gaseous AlHMe, name: hydrido(methyl)aluminium / PBE0-D3(BJ)//ωB97X-D3(BJ) (remark: not checked against measurements) / vertical ionization energy: 7.48 eV / vertical electron affinity: 0.51 eV / adiabatic electron affinity: 0.83 eV / anion vertical detachment energy: 1.08 eV
gaseous MoMe(CO)3, name: tricarbonyl(methyl)molybdenum / PBE0-D3(BJ)//ωB97X-D3(BJ) (remark: not checked against measurements) / vertical ionization energy: 7.93 eV / adiabatic ionization energy: 7.36 eV / vertical electron affinity: 2.41 eV / adiabatic electron affinity: 2.78 eV / anion vertical detachment energy: 3.09 eV
gaseous Au(PF3), name: (trifluorophosphine)gold / B2GP-PLYP-D3(BJ)//ωB97X-D3(BJ) (remark: not checked against measurements) / vertical ionization energy: 7.51 eV / adiabatic ionization energy: 7.24 eV / vertical electron affinity: 1.06 eV / adiabatic electron affinity: 2.15 eV / anion vertical detachment energy: 2.82 eV
gaseous GaMe, name: methylgallium / CCSD(T)//ωB97X-D3(BJ) / vertical ionization energy: 8.00 eV
gaseous Bi(SH)3, name: tris(sulfanyl)bismuth / CCSD(T)//ωB97X-D3(BJ) (remark: not checked against measurements) / vertical ionization energy: 9.12 eV / adiabatic ionization energy: 8.59 eV / vertical electron affinity: 0.70 eV / adiabatic electron affinity: 1.51 eV / anion vertical detachment energy: 2.82 eV
gaseous MgH(iPr), name: hydrido(isopropyl)magnesium / ωB97M-V//ωB97X-D3(BJ) (remark: not checked against measurements) / vertical ionization energy: 8.22 eV / adiabatic ionization energy: 7.55 eV / adiabatic electron affinity: 0.07 eV / anion vertical detachment energy: 0.51 eV
gaseous SiHI, name: iodosilylene / ωB97M-V//ωB97X-D3(BJ) / vertical ionization energy: 9.01 eV / adiabatic ionization energy: 8.80 eV
gaseous SiMe2(OEt), name: ethoxodimethylsilicon / r2SCAN-D4//ωB97X-D3(BJ) (remark: not checked against measurements) / vertical ionization energy: 7.17 eV / adiabatic ionization energy: 5.99 eV / vertical electron affinity: 0.18 eV / adiabatic electron affinity: 0.79 eV / anion vertical detachment energy: 1.42 eV
gaseous TiCp2Cl2, name: dichlorobis(cyclopentadienyl)titanium / PBE0-D3(BJ)//ωB97X-D3(BJ) (remark: not checked against measurements) / vertical ionization energy: 8.18 eV / adiabatic ionization energy: 7.97 eV / vertical electron affinity: 1.43 eV / adiabatic electron affinity: 1.85 eV / anion vertical detachment energy: 2.04 eV
gaseous Co(NH2), name: amidocobalt / CCSD(T)//ωB97X-D3(BJ) (remark: not checked against measurements) / vertical ionization energy: 7.40 eV / adiabatic ionization energy: 7.25 eV / vertical electron affinity: 1.02 eV / adiabatic electron affinity: 1.06 eV / anion vertical detachment energy: 1.08 eV
gaseous ZnCl(OMe), name: chloro(methoxo)zinc / B2GP-PLYP-D3(BJ)//ωB97X-D3(BJ) (remark: not checked against measurements) / vertical ionization energy: 10.23 eV / adiabatic ionization energy: 9.85 eV / adiabatic electron affinity: 0.75 eV / anion vertical detachment energy: 2.09 eV
gaseous AlMe2(OMe), name: methoxodimethylaluminium / ωB97M-V//ωB97X-D3(BJ) (remark: not checked against measurements) / vertical ionization energy: 9.80 eV / adiabatic ionization energy: 9.05 eV
gaseous HOCO, name: hydroxyformyl radical / CCSD(T)//ωB97X-D3(BJ) (remark: not checked against measurements) / vertical ionization energy: 9.94 eV / vertical electron affinity: 0.91 eV / anion vertical detachment energy: 2.06 eV
gaseous SiH2(PH3), name: dihydrido(phosphine)silicon / PBE0-D3(BJ)//ωB97X-D3(BJ) (remark: not checked against measurements) / vertical ionization energy: 7.97 eV / adiabatic ionization energy: 7.34 eV / adiabatic electron affinity: 0.21 eV / anion vertical detachment energy: 0.97 eV
gaseous ZrF(OH), name: fluoro(hydroxo)zirconium / r2SCAN-D4//ωB97X-D3(BJ) (remark: not checked against measurements; a ground state's spin is unsure; not a one-electron transition, so may not be a spectrum's first strong band) / vertical ionization energy: 6.96 eV
gaseous GeF2(NH2), name: amidodifluorogermanium / PBE0-D3(BJ)//ωB97X-D3(BJ) (remark: not checked against measurements) / vertical ionization energy: 9.63 eV / adiabatic ionization energy: 8.53 eV / vertical electron affinity: 1.88 eV / adiabatic electron affinity: 2.68 eV / anion vertical detachment energy: 3.42 eV
gaseous AlH2(nBu), name: butyldihydridoaluminium / ωB97M-V//ωB97X-D3(BJ) / vertical ionization energy: 9.56 eV / adiabatic ionization energy: 8.57 eV
gaseous B(SiH3)Cl2, name: dichloro(silyl)borane / CCSD(T)//ωB97X-D3(BJ) (remark: not checked against measurements) / vertical ionization energy: 10.68 eV / adiabatic ionization energy: 9.76 eV / vertical electron affinity: 0.36 eV / adiabatic electron affinity: 0.77 eV / anion vertical detachment energy: 1.24 eV
gaseous W(iPr)Cl5, name: pentachloro(isopropyl)tungsten / ωB97M-V//ωB97X-D3(BJ) (remark: not checked against measurements) / vertical ionization energy: 9.72 eV / adiabatic ionization energy (the cation is rearranged): 6.95 eV / vertical electron affinity: 3.57 eV
gaseous Mo(NtBu)Me, name: (tert-butylimido)(methyl)molybdenum / PBE0-D3(BJ)//ωB97X-D3(BJ) (remark: not checked against measurements) / vertical ionization energy: 7.24 eV / adiabatic ionization energy: 6.32 eV / vertical electron affinity: 0.58 eV / adiabatic electron affinity: 0.65 eV / anion vertical detachment energy: 0.65 eV
gaseous PCl2(NEtMe), name: dichloro(ethylmethylamino)phosphine / B2GP-PLYP-D3(BJ)//ωB97X-D3(BJ) (remark: not checked against measurements) / vertical ionization energy: 9.24 eV / adiabatic electron affinity: 0.80 eV / anion vertical detachment energy: 3.02 eV
gaseous GaHCl, name: chlorohydridogallium / B2GP-PLYP-D3(BJ)//ωB97X-D3(BJ) (remark: not checked against measurements) / vertical ionization energy: 8.62 eV / adiabatic ionization energy: 7.50 eV / vertical electron affinity: 1.36 eV / adiabatic electron affinity: 1.90 eV / anion vertical detachment energy: 2.30 eV
gaseous HfCl3I, name: trichloroiodohafnium / r2SCAN-D4//ωB97X-D3(BJ) (remark: not checked against measurements) / vertical ionization energy: 10.01 eV / adiabatic ionization energy: 9.82 eV / adiabatic electron affinity: 1.25 eV
gaseous SiCl(OMe)3, name: chlorotrimethoxysilane / B2GP-PLYP-D3(BJ)//ωB97X-D3(BJ) (remark: not checked against measurements) / vertical ionization energy: 10.77 eV / adiabatic ionization energy: 10.05 eV
gaseous As(SH)3, name: tris(sulfanyl)arsine / B2GP-PLYP-D3(BJ)//ωB97X-D3(BJ) (remark: not checked against measurements) / vertical ionization energy: 8.88 eV / adiabatic ionization energy: 8.70 eV / adiabatic electron affinity: 0.92 eV / anion vertical detachment energy: 2.58 eV
gaseous MoEtCl4, name: tetrachloro(ethyl)molybdenum / PBE0-D3(BJ)//ωB97X-D3(BJ) (remark: not checked against measurements) / vertical ionization energy: 8.68 eV / adiabatic ionization energy (the cation is rearranged): 7.75 eV / vertical electron affinity: 3.11 eV / adiabatic electron affinity: 3.55 eV / anion vertical detachment energy: 3.72 eV
gaseous AgCl(PH3), name: chloro(phosphine)silver / ωB97M-V//ωB97X-D3(BJ) (remark: not checked against measurements) / vertical ionization energy: 9.42 eV / adiabatic ionization energy: 9.31 eV / vertical electron affinity: 0.07 eV / adiabatic electron affinity: 0.30 eV / anion vertical detachment energy: 0.91 eV
gaseous P(SiH3), name: (silyl)phosphorus / CCSD(T)//ωB97X-D3(BJ) (remark: not checked against measurements) / vertical ionization energy: 9.66 eV / adiabatic ionization energy (the cation is rearranged): 8.09 eV / vertical electron affinity: 1.45 eV / adiabatic electron affinity: 1.62 eV / anion vertical detachment energy: 1.76 eV
gaseous AuCl(CO), name: carbonylchlorogold / CCSD(T)//ωB97X-D3(BJ) (remark: not checked against measurements) / vertical ionization energy: 10.42 eV / adiabatic ionization energy: 10.39 eV / vertical electron affinity: 0.38 eV / adiabatic electron affinity: 0.79 eV / anion vertical detachment energy: 1.74 eV
gaseous W(SiMe3)F5, name: pentafluoro(trimethylsilyl)tungsten / ωB97M-V//ωB97X-D3(BJ) (remark: not checked against measurements) / vertical ionization energy: 9.77 eV / adiabatic ionization energy (the cation is rearranged): 6.68 eV / vertical electron affinity: 2.04 eV / adiabatic electron affinity: 2.73 eV / anion vertical detachment energy: 3.48 eV
gaseous NiCl, name: nickel monochloride / r2SCAN-D4//ωB97X-D3(BJ) (remark: not checked against measurements; an electronic state is unsure; not a one-electron transition, so may not be a spectrum's first strong band) / vertical ionization energy: 8.88 eV
gaseous RuO2Br, name: bromodioxoruthenium / r2SCAN-D4//ωB97X-D3(BJ) (remark: not checked against measurements) / vertical ionization energy: 9.95 eV / vertical electron affinity: 2.75 eV / adiabatic electron affinity: 3.01 eV / anion vertical detachment energy: 3.10 eV